Calculated properties

compound	space group	case	method	remark	density of states within about 0.4 eV of the Fermi level [states/eV per atom]	spin polarisation near the Fermi level [%]	net spin moment of the cell [μB]
Y2FeC2	C2/m, no. 12	neutral Y vacancy (V_{Y}) (5-fold site), 30-atom host supercell	r²SCAN	doubtful	0.428	-2.55	9.303